DFT results

- Sr4TiN4 (strontium titanium nitride) (P-1), (110) face: r2SCAN+rVV10 surface energy per unit area 0.99 J/m²
- Ca4Al2Si2O11 (Cc): a fit to the RPA's screening (on r2SCAN's bands) screening wavenumber 1.47 Å⁻¹
- ZrCo4B4 (zirconium cobalt boride) (P4_2/n): DFT (r2SCAN) net spin moment 0.00 Bohr magnetons per atom
- Ga2AlTe3 (gallium aluminum telluride) (C2/m): DFT (r2SCAN) enthalpy of formation -0.46 eV per atom
- Mo2BeB (molybdenum beryllium boride) (Amm2): DFT (r2SCAN) calculated band-gap energy 0.00 eV
- olivine-type Mg2SiS4 (Pnma): DFT (r2SCAN) volume per atom 19.9 Å³/atom
- pyrite-type NiSe2 (Pa-3): DFT (r2SCAN) net spin moment 0.00 Bohr magnetons per atom
- KBrO4 (potassium perbromate) (I4_1/a): hybrid DFT (HSE06) high-frequency dielectric constant 2.24, lowest optical phonon frequency at Γ 69 cm^-1, highest zone-centre vibrational frequency including the LO shift 964 cm^-1